Calculated properties

[DFT (r2SCAN)] Σ5 (310)[001] symmetric tilt coincidence-site-lattice boundary in CsCl-type RhAl with Ag occupying the Al site, Al-site substitution at the loosest site, GB area per solute 0.84 nm² (remark: not checked against measurements): ΔE_seg from a substitutional site in bulk RhAl (negative = attractive) = -0.61 eV